{"compound": "monoclinic Lu4Y4C3N", "space_group": "C2/m, #12", "method": "r2SCAN+SOC", "remark": "doubtful: it includes the strain energy of another functional's geometry", "Y8C3N–Lu8C3N mixing energy (R-3m endmembers as reference) [meV per atom]": 2.811}